Relaxed structures from a DFT study of Hf on Si's site near the interface of SiO2 on Si(001) (model 3)

They can include metastable forms and reference structures, such as a clean host or a free molecule. Learned potentials proposed many of the starting structures, and made any amorphous part.

A periodic cell (H6HfO69Si132), relaxed in r2SCAN:
208
Lattice="10.8886 0 0 0 10.8886 0 0.5359 0.1607 30.0152" pbc="T T T"
O 2.726 8.139 0.236
O 8.385 2.806 0.351
Si 4.398 4.172 0.626
Si 1.552 7.073 0.663
Si 3.834 9.264 0.705
Si 1.324 1.308 0.785
Si 7.46 7.41 0.787
Si 9.14 9.151 0.779
Si 7.304 1.687 0.877
Si 9.528 3.847 0.893
Si 2.778 5.401 1.871
Si 8.358 5.571 2.005
Si 0.056 8.236 2.037
Si 5.563 8.21 1.963
Si 2.812 0.021 2.054
Si 5.668 2.85 2.092
Si 8.294 10.884 2.143
Si 0.073 2.63 2.24
Si 4.205 6.761 3.281
Si 4.235 1.412 3.354
Si 1.503 4.09 3.386
Si 6.999 4.211 3.433
Si 9.703 6.826 3.45
Si 1.439 9.571 3.419
Si 6.83 9.579 3.431
Si 9.634 1.286 3.567
Si 2.871 2.745 4.742
Si 2.853 8.153 4.674
Si 8.263 8.195 4.74
Si 5.535 0.061 4.79
Si 8.29 2.761 4.791
Si 0.166 5.448 4.778
Si 5.557 5.493 4.754
Si 0.137 10.863 4.873
Si 1.511 1.386 6.133
Si 6.92 1.405 6.14
Si 4.224 4.105 6.112
Si 9.683 4.089 6.134
Si 1.526 6.821 6.108
Si 6.921 6.843 6.121
Si 4.177 9.531 6.087
Si 9.623 9.51 6.157
Si 0.143 2.727 7.497
Si 5.569 2.755 7.488
Si 2.87 5.461 7.481
Si 8.296 5.455 7.456
Si 5.557 8.203 7.471
Si 11.02 8.152 7.468
Si 2.843 10.889 7.473
Si 8.284 10.913 7.49
Si 4.206 1.376 8.812
Si 1.514 4.084 8.836
Si 6.951 4.099 8.838
Si 4.225 6.827 8.85
Si 9.67 6.789 8.821
Si 1.477 9.528 8.827
Si 6.913 9.558 8.84
Si 9.659 1.367 8.859
Si 8.291 8.156 10.144
Si 2.876 2.727 10.196
Si 8.297 2.736 10.215
Si 11.029 5.424 10.179
Si 5.601 5.457 10.196
Si 2.844 8.186 10.196
Si 5.55 10.935 10.183
Si 11.021 10.878 10.202
Si 1.522 1.351 11.541
Si 1.508 6.769 11.531
Si 9.632 9.493 11.515
Si 4.195 9.585 11.542
Si 6.888 1.398 11.564
Si 4.254 4.087 11.557
Si 9.685 4.085 11.568
Si 6.97 6.81 11.553
Si 10.969 8.078 12.844
Si 5.584 8.214 12.827
Si 8.223 10.842 12.826
Si 11.062 2.702 12.883
Si 2.911 5.448 12.905
Si 8.33 5.446 12.939
Si 5.577 2.77 13
Si 2.856 10.918 12.965
Si 9.604 1.306 14.094
Si 1.441 9.421 14.14
Si 1.571 4.049 14.24
Si 4.284 6.885 14.215
Si 9.681 6.776 14.342
Si 6.898 9.513 14.258
Si 4.218 1.401 14.385
Si 6.983 4.147 14.363
Si 10.901 10.739 15.396
Si 2.825 8.168 15.538
Si 8.389 2.667 15.565
Si 11.113 5.375 15.613
Si 8.286 8.186 15.635
Si 5.771 5.749 15.65
Si 5.593 10.887 15.674
Si 3.069 2.969 15.75
O 1.103 0.867 16.084
Si 10.141 3.618 16.808
Si 7.272 1.12 16.93
Si 4.227 4.621 16.868
Si 1.803 6.552 16.905
Si 4.024 9.621 16.901
Si 9.422 9.741 16.914
Si 0.866 1.982 17.236
O 2.375 2.59 17.246
Si 6.936 7.11 17.227
O 3.025 5.596 17.438
O 8.361 10.887 17.442
H 3.126 10.549 17.645
O 5.007 3.972 18.14
O 6.718 1.93 18.234
H 9.777 3.979 18.191
O 1.09 7.196 18.22
O 9.996 8.97 18.245
Si 5.423 8.518 18.367
O 0.385 1.17 18.548
O 7.566 4.384 18.82
Si 6.304 3.357 18.868
O 9.568 6.394 18.911
Si 10.616 7.642 18.953
Si 7.994 5.95 19.059
O 6.052 9.783 19.233
O 4.813 7.485 19.499
Si 10.941 1.182 20.124
O 9.338 1.104 20.41
O 5.846 3.095 20.382
O 11.014 8.068 20.461
O 7.702 6.195 20.646
O 4.677 0.746 20.706
O 0.649 2.553 20.71
Si 5.681 10.371 20.705
O 0.705 10.718 20.754
O 3.246 2.907 20.95
Si 4.601 7.629 21.103
Si 4.707 2.292 21.198
O 3.082 7.19 21.434
Si 10.928 9.384 21.4
O 7.049 10.888 21.378
O 1.612 4.908 21.46
O 4.944 9.166 21.513
Si 8.618 0.235 21.585
Si 1.797 3.283 21.576
O 9.352 9.681 21.659
O 5.556 6.651 21.951
Si 7.012 5.983 22.096
Si 2.42 6.014 22.324
O 6.919 4.439 22.581
O 5.15 2.443 22.751
O 0.791 9.1 22.793
O 8.845 1.027 22.971
O 1.602 2.728 23.076
O 3.576 5.188 23.102
O 7.812 6.769 23.25
O 1.534 6.681 23.488
Si 6.159 3.406 23.579
H 2.042 3.158 23.817
Si 0.714 7.983 23.953
O 10.109 7.481 24.165
Si 8.134 1.164 24.409
O 7.183 2.467 24.398
Si 8.653 7.014 24.595
O 5.342 4.258 24.692
Si 3.953 5.078 24.666
O 7.288 10.683 24.681
O 2.726 4.209 25.296
O 4.098 6.538 25.335
O 1.262 8.604 25.323
O 9.283 1.411 25.52
O 8.733 5.667 25.502
O 8.011 8.209 25.459
O 5.488 8.81 25.518
Si 6.993 9.43 25.678
H 2.685 10.669 25.727
O 0.646 2.785 26.107
Si 4.575 7.728 26.326
Si 2.103 9.49 26.38
Si 10.095 2.236 26.642
Si 1.889 3.699 26.583
O 3.301 8.525 26.927
Si 8.85 5.132 27.027
O 9.249 3.557 27.074
O 7.146 10.011 27.169
O 5.255 1.79 27.415
O 4.933 4.484 27.4
O 1.428 4.998 27.415
O 2.874 2.808 27.496
O 5.427 7.055 27.542
O 1.128 9.986 27.574
O 7.427 5.311 27.755
O 9.961 6.023 27.833
O 10.357 1.191 27.856
Si 4.408 3.044 27.945
Si 5.888 5.607 28.098
Hf 6.123 0.293 28.316
Si 11.35 5.593 28.561
Si 11.057 10.806 28.587
O 9.961 9.787 29.226
O 1.259 6.78 29.319
O 4.89 10.127 29.35
H 7.731 7.299 29.369
O 7.305 1.129 29.543
O 4.508 3.155 29.564
O 10.993 4.437 29.631
O 5.686 5.483 29.712
O 1.007 0.432 29.862
H 2.489 2.444 29.913

A periodic cell (H6HfO69Si132, charge -1, net moment 1 μB), relaxed in r2SCAN:
208
Lattice="10.8886 0 0 0 10.8886 0 0.5359 0.1607 30.0152" pbc="T T T"
O 2.716 8.151 0.243
O 8.375 2.816 0.36
Si 4.395 4.18 0.647
Si 1.547 7.085 0.687
Si 3.823 9.274 0.727
Si 1.322 1.327 0.807
Si 7.456 7.426 0.815
Si 9.134 9.165 0.807
Si 7.299 1.7 0.906
Si 9.516 3.856 0.917
Si 2.773 5.41 1.887
Si 8.353 5.583 2.025
Si 5.554 8.226 1.981
Si 2.803 0.031 2.071
Si 5.662 2.863 2.115
Si 0.048 8.247 2.058
Si 8.287 10.895 2.167
Si 0.06 2.636 2.259
Si 4.197 6.774 3.297
Si 4.226 1.424 3.372
Si 1.496 4.097 3.4
Si 1.432 9.583 3.439
Si 6.992 4.227 3.454
Si 9.696 6.839 3.471
Si 6.82 9.592 3.452
Si 9.624 1.296 3.592
Si 2.846 8.164 4.683
Si 8.253 8.21 4.747
Si 5.524 0.075 4.802
Si 2.863 2.756 4.752
Si 8.28 2.776 4.802
Si 0.16 5.456 4.786
Si 5.548 5.509 4.767
Si 0.129 10.873 4.887
Si 1.503 1.398 6.143
Si 6.911 1.42 6.149
Si 4.215 4.117 6.12
Si 9.676 4.099 6.144
Si 1.52 6.83 6.115
Si 6.914 6.86 6.132
Si 4.168 9.542 6.096
Si 9.612 9.52 6.167
Si 0.135 2.738 7.497
Si 5.56 2.769 7.487
Si 2.863 5.473 7.48
Si 8.29 5.466 7.453
Si 5.548 8.218 7.471
Si 11.011 8.161 7.464
Si 2.835 10.899 7.472
Si 8.275 10.926 7.487
Si 4.197 1.389 8.809
Si 1.506 4.096 8.834
Si 6.945 4.112 8.834
Si 4.216 6.841 8.848
Si 9.662 6.801 8.819
Si 1.467 9.537 8.822
Si 6.904 9.573 8.841
Si 9.648 1.38 8.856
Si 8.283 8.169 10.129
Si 5.539 0.062 10.172
Si 2.868 2.739 10.182
Si 8.287 2.75 10.202
Si 11.021 5.436 10.166
Si 5.594 5.47 10.182
Si 2.833 8.2 10.183
Si 11.011 10.888 10.188
Si 1.512 1.362 11.524
Si 4.247 4.099 11.541
Si 1.499 6.781 11.519
Si 6.962 6.823 11.537
Si 9.622 9.504 11.502
Si 4.183 9.601 11.527
Si 6.878 1.413 11.553
Si 9.675 4.097 11.553
Si 10.96 8.091 12.822
Si 5.574 8.229 12.803
Si 8.215 10.855 12.804
Si 11.053 2.715 12.859
Si 2.905 5.459 12.882
Si 8.321 5.459 12.916
Si 2.845 10.931 12.945
Si 5.565 2.784 12.981
Si 9.598 1.318 14.072
Si 1.43 9.435 14.12
Si 1.564 4.06 14.215
Si 4.274 6.9 14.193
Si 6.886 9.527 14.236
Si 6.973 4.161 14.341
Si 9.671 6.79 14.32
Si 4.204 1.415 14.366
Si 10.887 10.749 15.374
Si 8.379 2.679 15.538
Si 2.815 8.181 15.515
Si 11.105 5.389 15.584
Si 5.759 5.761 15.626
Si 8.271 8.198 15.611
Si 3.056 2.982 15.728
Si 5.582 10.9 15.653
O 1.086 0.867 16.087
Si 10.128 3.635 16.779
Si 4.216 4.635 16.844
Si 7.262 1.134 16.905
Si 1.793 6.564 16.878
Si 4.016 9.631 16.883
Si 9.405 9.753 16.886
Si 0.851 2.002 17.216
O 2.361 2.606 17.228
Si 6.923 7.122 17.207
O 3.015 5.61 17.422
O 8.349 10.9 17.427
H 3.123 10.555 17.638
O 4.995 3.989 18.123
O 6.709 1.944 18.215
H 9.767 3.997 18.163
O 1.077 7.206 18.197
O 9.983 8.985 18.224
Si 5.413 8.528 18.351
O 0.372 1.211 18.546
Si 6.292 3.371 18.845
O 7.556 4.397 18.811
O 9.555 6.41 18.904
Si 10.605 7.657 18.926
Si 7.98 5.966 19.039
O 6.042 9.793 19.226
O 4.809 7.5 19.497
Si 10.929 1.208 20.117
O 9.325 1.13 20.413
O 5.835 3.11 20.363
O 11.009 8.086 20.436
O 7.688 6.208 20.632
O 4.666 0.762 20.694
O 0.637 2.571 20.725
Si 5.671 10.386 20.691
O 0.69 10.738 20.739
O 3.237 2.924 20.946
Si 4.598 7.648 21.099
Si 4.7 2.308 21.182
O 3.081 7.205 21.438
Si 10.915 9.399 21.374
O 7.036 10.906 21.371
O 1.607 4.925 21.468
O 4.933 9.187 21.509
Si 8.606 0.248 21.576
Si 1.792 3.299 21.58
O 9.337 9.691 21.634
O 5.557 6.681 21.959
Si 7.011 6.001 22.086
Si 2.413 6.034 22.329
O 6.906 4.458 22.575
O 5.144 2.458 22.736
O 0.774 9.117 22.77
O 8.836 1.02 22.974
O 1.608 2.745 23.083
O 3.566 5.21 23.113
O 7.832 6.774 23.236
O 1.519 6.705 23.484
Si 6.15 3.42 23.57
H 2.038 3.185 23.824
Si 0.708 8.017 23.945
O 10.104 7.525 24.188
Si 8.125 1.174 24.411
O 7.177 2.481 24.383
Si 8.649 7.032 24.595
O 5.331 4.263 24.688
Si 3.947 5.091 24.676
O 7.273 10.7 24.696
O 2.716 4.228 25.307
O 4.102 6.551 25.342
O 1.28 8.656 25.296
O 7.977 8.216 25.45
O 9.278 1.432 25.514
O 8.738 5.687 25.502
O 5.465 8.836 25.546
Si 6.976 9.447 25.695
H 2.712 10.692 25.776
O 0.644 2.797 26.118
Si 4.563 7.738 26.347
Si 2.101 9.509 26.396
Si 10.089 2.249 26.647
Si 1.888 3.709 26.599
O 3.277 8.517 26.942
Si 8.851 5.15 27.03
O 9.242 3.572 27.068
O 7.149 10.022 27.183
O 5.259 1.794 27.43
O 4.94 4.489 27.403
O 1.429 5.003 27.437
O 2.882 2.813 27.495
O 5.418 7.062 27.555
O 1.101 9.992 27.57
O 7.425 5.333 27.75
O 9.967 6.035 27.831
O 10.34 1.198 27.854
Si 4.413 3.051 27.959
Si 5.887 5.614 28.112
Hf 6.123 0.299 28.344
Si 11.346 5.601 28.584
Si 11.049 10.822 28.599
O 1.255 6.788 29.336
O 9.959 9.81 29.25
H 7.725 7.313 29.395
O 4.882 10.133 29.363
O 7.296 1.141 29.568
O 4.509 3.167 29.573
O 10.973 4.445 29.642
O 5.69 5.485 29.721
O 1.026 0.466 29.842
H 2.491 2.478 29.953

A periodic cell (H6HfO69Si132), relaxed in HSE06:
208
Lattice="10.8886 0 0 0 10.8886 0 0.5359 0.1607 30.0152" pbc="T T T"
O 2.726 8.145 0.274
O 8.367 2.819 0.389
Si 4.396 4.188 0.637
Si 1.556 7.077 0.688
Si 3.833 9.267 0.737
Si 1.315 1.31 0.79
Si 7.459 7.423 0.827
Si 9.138 9.165 0.808
Si 7.296 1.693 0.908
Si 9.511 3.858 0.924
Si 2.785 5.416 1.896
Si 8.347 5.58 2.039
Si 5.559 8.219 1.996
Si 2.796 0.025 2.07
Si 5.653 2.857 2.107
Si 0.051 8.24 2.055
Si 0.069 2.634 2.249
Si 8.291 10.894 2.172
Si 4.202 6.771 3.306
Si 4.221 1.42 3.366
Si 1.5 4.097 3.394
Si 6.984 4.218 3.449
Si 1.431 9.576 3.435
Si 9.698 6.836 3.469
Si 6.825 9.59 3.452
Si 9.633 1.297 3.585
Si 2.845 8.163 4.687
Si 5.524 0.073 4.8
Si 2.862 2.753 4.752
Si 8.282 2.77 4.799
Si 0.163 5.454 4.785
Si 5.549 5.5 4.771
Si 8.256 8.205 4.752
Si 0.132 10.871 4.885
Si 1.503 1.395 6.14
Si 6.911 1.415 6.144
Si 4.214 4.113 6.12
Si 9.675 4.099 6.137
Si 1.519 6.828 6.114
Si 6.914 6.852 6.13
Si 4.169 9.542 6.094
Si 9.615 9.52 6.164
Si 0.133 2.736 7.497
Si 5.561 2.764 7.489
Si 2.861 5.471 7.483
Si 8.29 5.464 7.456
Si 5.548 8.213 7.472
Si 11.011 8.161 7.467
Si 2.835 10.899 7.474
Si 8.274 10.924 7.49
Si 4.198 1.387 8.808
Si 1.503 4.095 8.832
Si 6.943 4.11 8.833
Si 4.215 6.837 8.847
Si 9.661 6.799 8.817
Si 1.466 9.537 8.822
Si 6.903 9.569 8.837
Si 9.648 1.378 8.854
Si 8.281 8.166 10.134
Si 5.54 0.058 10.175
Si 2.867 2.737 10.185
Si 8.285 2.746 10.206
Si 11.019 5.437 10.17
Si 5.592 5.468 10.185
Si 2.832 8.197 10.187
Si 11.011 10.888 10.191
Si 1.512 1.361 11.524
Si 4.244 4.097 11.541
Si 1.496 6.781 11.521
Si 6.959 6.822 11.537
Si 9.622 9.504 11.5
Si 4.182 9.597 11.526
Si 6.877 1.409 11.554
Si 9.672 4.097 11.55
Si 10.958 8.094 12.827
Si 5.569 8.225 12.804
Si 8.213 10.851 12.808
Si 11.05 2.714 12.856
Si 2.902 5.458 12.884
Si 8.317 5.458 12.916
Si 2.844 10.929 12.946
Si 5.562 2.781 12.984
Si 9.596 1.32 14.066
Si 1.431 9.437 14.123
Si 1.557 4.059 14.208
Si 4.272 6.897 14.192
Si 6.88 9.522 14.233
Si 6.967 4.163 14.336
Si 9.663 6.791 14.314
Si 4.202 1.41 14.365
Si 10.883 10.753 15.371
Si 8.374 2.68 15.524
Si 2.817 8.179 15.515
Si 11.101 5.39 15.568
Si 5.756 5.763 15.625
Si 8.257 8.19 15.606
Si 5.578 10.893 15.649
Si 3.045 2.978 15.721
O 1.073 0.862 16.094
Si 10.123 3.639 16.757
Si 4.207 4.63 16.833
Si 7.258 1.135 16.891
Si 1.787 6.56 16.868
Si 4.019 9.624 16.884
Si 9.394 9.748 16.868
Si 0.839 2.007 17.213
O 2.348 2.607 17.211
Si 6.916 7.12 17.208
O 3.007 5.606 17.398
O 8.344 10.899 17.396
H 3.119 10.554 17.618
O 4.995 3.983 18.099
H 9.751 4.019 18.131
O 6.705 1.951 18.187
O 1.063 7.198 18.176
O 9.979 8.972 18.187
Si 5.414 8.53 18.363
O 0.348 1.243 18.546
Si 6.288 3.371 18.831
O 7.549 4.397 18.784
O 9.547 6.413 18.892
Si 10.597 7.657 18.91
Si 7.979 5.958 19.034
O 6.032 9.804 19.218
O 4.831 7.502 19.51
Si 10.923 1.232 20.121
O 5.827 3.109 20.342
O 9.325 1.161 20.428
O 11.006 8.107 20.407
O 7.682 6.188 20.618
O 4.661 0.769 20.683
O 0.642 2.59 20.72
Si 5.669 10.399 20.686
O 0.682 10.755 20.72
O 3.236 2.932 20.943
Si 4.62 7.658 21.113
Si 4.696 2.313 21.172
Si 10.906 9.416 21.349
O 3.106 7.209 21.439
O 7.035 10.922 21.351
O 1.617 4.938 21.468
O 4.938 9.202 21.506
Si 8.602 0.259 21.572
Si 1.795 3.314 21.578
O 9.329 9.703 21.596
O 5.596 6.719 21.981
Si 7.034 6.003 22.087
Si 2.417 6.051 22.327
O 6.893 4.467 22.577
O 5.146 2.461 22.72
O 0.752 9.132 22.746
O 8.827 0.999 22.984
O 1.605 2.756 23.076
O 3.562 5.232 23.121
O 7.917 6.747 23.206
O 1.511 6.733 23.462
Si 6.142 3.42 23.562
H 2.023 3.197 23.82
Si 0.721 8.051 23.936
O 10.131 7.568 24.256
Si 8.113 1.175 24.413
O 7.169 2.481 24.37
Si 8.673 7.037 24.591
O 5.314 4.25 24.682
Si 3.94 5.091 24.678
O 7.254 10.711 24.715
O 1.339 8.719 25.249
O 2.704 4.235 25.305
O 4.105 6.54 25.359
O 7.942 8.207 25.409
O 9.264 1.443 25.515
O 8.756 5.7 25.509
O 5.447 8.839 25.562
Si 6.961 9.441 25.689
H 2.76 10.725 25.853
O 0.648 2.785 26.127
Si 4.556 7.73 26.357
Si 2.121 9.523 26.404
Si 10.086 2.248 26.642
Si 1.892 3.699 26.596
Si 8.866 5.155 27.029
O 3.269 8.503 26.957
O 9.254 3.578 27.07
O 7.148 9.996 27.184
O 4.976 4.469 27.408
O 5.267 1.781 27.473
O 2.9 2.809 27.479
O 1.435 4.976 27.459
O 5.414 7.051 27.562
O 1.088 9.976 27.567
O 10.333 1.188 27.845
O 7.445 5.348 27.758
O 9.983 6.032 27.838
Si 4.42 3.048 27.962
Si 5.903 5.609 28.108
Hf 6.14 0.277 28.348
Si 11.354 5.592 28.588
Si 11.039 10.812 28.586
O 1.272 6.769 29.348
O 9.954 9.804 29.256
H 7.733 7.308 29.411
O 4.908 10.121 29.388
O 7.308 1.121 29.58
O 4.473 3.188 29.579
O 10.966 4.457 29.663
O 5.703 5.48 29.72
O 1.007 0.453 29.841
H 2.5 2.444 29.932

A periodic cell (H6HfO69Si132, charge -1, net moment 1 μB), relaxed in HSE06:
208
Lattice="10.8886 0 0 0 10.8886 0 0.5359 0.1607 30.0152" pbc="T T T"
O 2.724 8.144 0.283
O 8.366 2.817 0.402
Si 4.4 4.187 0.661
Si 1.557 7.076 0.715
Si 1.32 1.315 0.816
Si 9.141 9.167 0.837
Si 3.83 9.264 0.762
Si 7.299 1.693 0.939
Si 9.508 3.855 0.95
Si 7.463 7.427 0.857
Si 2.788 5.413 1.916
Si 5.559 8.221 2.018
Si 2.795 0.022 2.092
Si 5.655 2.858 2.132
Si 8.35 5.581 2.062
Si 0.051 8.238 2.08
Si 8.292 10.893 2.199
Si 0.064 2.63 2.272
Si 4.203 6.771 3.328
Si 4.22 1.419 3.387
Si 1.501 4.092 3.413
Si 6.985 4.222 3.475
Si 9.699 6.835 3.495
Si 1.43 9.575 3.46
Si 6.823 9.59 3.477
Si 9.632 1.295 3.613
Si 2.847 8.161 4.701
Si 5.522 0.075 4.817
Si 2.862 2.752 4.767
Si 8.281 2.773 4.814
Si 0.166 5.45 4.799
Si 5.548 5.504 4.79
Si 8.255 8.206 4.765
Si 0.131 10.868 4.905
Si 4.213 4.113 6.133
Si 1.521 6.825 6.126
Si 6.915 6.856 6.146
Si 4.168 9.54 6.107
Si 1.504 1.395 6.155
Si 6.911 1.418 6.158
Si 9.677 4.096 6.151
Si 9.611 9.517 6.18
Si 11.021 2.735 7.5
Si 5.56 2.766 7.491
Si 2.862 5.47 7.487
Si 8.292 5.463 7.457
Si 5.547 8.216 7.476
Si 11.011 8.157 7.466
Si 2.835 10.897 7.478
Si 8.272 10.924 7.491
Si 4.197 1.387 8.808
Si 1.503 4.094 8.833
Si 6.945 4.109 8.832
Si 4.214 6.839 8.848
Si 9.662 6.798 8.817
Si 1.464 9.534 8.82
Si 6.902 9.572 8.84
Si 9.646 1.378 8.855
Si 8.282 8.167 10.12
Si 5.538 0.061 10.166
Si 2.867 2.737 10.174
Si 8.284 2.746 10.195
Si 11.019 5.436 10.159
Si 5.593 5.468 10.173
Si 2.829 8.197 10.177
Si 11.008 10.885 10.178
Si 1.511 1.359 11.508
Si 6.875 1.412 11.545
Si 4.245 4.096 11.527
Si 9.671 4.097 11.538
Si 1.496 6.78 11.51
Si 6.959 6.822 11.523
Si 9.62 9.502 11.488
Si 4.178 9.6 11.513
Si 11.05 2.713 12.834
Si 10.957 8.094 12.809
Si 5.568 8.226 12.782
Si 8.213 10.85 12.789
Si 2.905 5.457 12.864
Si 8.316 5.458 12.896
Si 2.842 10.93 12.928
Si 5.559 2.782 12.966
Si 9.599 1.319 14.047
Si 1.429 9.439 14.105
Si 1.558 4.057 14.186
Si 4.271 6.899 14.172
Si 6.877 9.523 14.213
Si 4.198 1.411 14.347
Si 6.966 4.163 14.317
Si 9.662 6.791 14.295
Si 10.878 10.749 15.352
Si 8.373 2.678 15.501
Si 11.102 5.389 15.545
Si 2.815 8.179 15.495
Si 5.752 5.761 15.605
Si 8.25 8.186 15.587
Si 5.576 10.895 15.629
Si 3.041 2.979 15.702
O 1.062 0.846 16.105
Si 10.118 3.641 16.733
Si 4.205 4.63 16.813
Si 1.786 6.558 16.846
Si 9.386 9.745 16.845
Si 7.258 1.135 16.87
Si 4.018 9.623 16.866
Si 0.834 2.011 17.199
O 2.344 2.608 17.196
Si 6.911 7.117 17.193
O 3.006 5.606 17.387
O 8.341 10.899 17.385
H 3.123 10.549 17.612
O 4.992 3.986 18.086
H 9.746 4.021 18.108
O 6.706 1.952 18.174
O 1.06 7.194 18.16
O 9.974 8.973 18.171
Si 5.41 8.527 18.346
O 0.351 1.271 18.553
Si 6.284 3.371 18.813
O 7.546 4.397 18.787
O 9.544 6.415 18.889
Si 10.595 7.659 18.889
Si 7.974 5.961 19.022
O 6.031 9.797 19.214
O 4.825 7.504 19.503
Si 10.919 1.24 20.121
O 5.82 3.107 20.327
O 9.321 1.164 20.432
O 11.008 8.11 20.388
O 7.685 6.191 20.614
O 4.658 0.765 20.677
O 0.634 2.587 20.748
Si 5.666 10.395 20.676
O 0.677 10.757 20.714
O 3.232 2.928 20.947
Si 4.62 7.657 21.103
Si 4.695 2.31 21.161
Si 10.902 9.413 21.333
O 7.03 10.92 21.348
O 3.107 7.205 21.44
O 1.618 4.936 21.483
O 4.935 9.2 21.502
Si 8.598 0.254 21.568
Si 1.796 3.311 21.592
O 9.324 9.697 21.583
O 5.596 6.718 21.974
Si 7.035 6.004 22.079
Si 2.42 6.052 22.335
O 6.891 4.468 22.572
O 5.15 2.459 22.709
O 0.746 9.128 22.732
O 8.825 0.981 22.987
O 1.622 2.757 23.093
O 3.563 5.234 23.131
O 7.91 6.745 23.209
O 1.515 6.741 23.468
Si 6.142 3.418 23.555
H 2.03 3.209 23.836
Si 0.718 8.058 23.931
O 10.127 7.569 24.247
Si 8.115 1.173 24.416
O 7.174 2.48 24.359
Si 8.67 7.039 24.593
O 5.313 4.239 24.68
Si 3.944 5.088 24.688
O 7.251 10.715 24.73
O 1.33 8.735 25.242
O 2.705 4.241 25.319
O 4.118 6.537 25.362
O 7.942 8.214 25.408
O 9.271 1.45 25.51
O 8.76 5.705 25.514
O 5.447 8.84 25.582
Si 6.962 9.445 25.707
H 2.764 10.721 25.869
O 0.653 2.786 26.141
Si 4.556 7.726 26.37
Si 2.114 9.521 26.412
Si 10.089 2.248 26.65
Si 1.898 3.699 26.616
Si 8.872 5.159 27.037
O 3.257 8.489 26.954
O 9.253 3.579 27.068
O 7.154 9.996 27.2
O 4.989 4.462 27.414
O 5.276 1.773 27.491
O 2.913 2.804 27.483
O 1.443 4.97 27.483
O 5.409 7.046 27.574
O 1.078 9.973 27.569
O 10.327 1.182 27.845
O 7.45 5.357 27.759
O 9.995 6.031 27.838
Si 4.432 3.043 27.979
Si 5.907 5.606 28.124
Hf 6.145 0.271 28.379
Si 11.357 5.589 28.612
Si 11.042 10.815 28.602
O 9.963 9.813 29.281
O 1.274 6.766 29.367
H 7.736 7.31 29.439
O 4.906 10.114 29.404
O 7.306 1.122 29.607
O 4.482 3.191 29.59
O 10.954 4.453 29.675
O 5.711 5.473 29.731
O 1.031 0.475 29.826
H 2.514 2.461 29.977
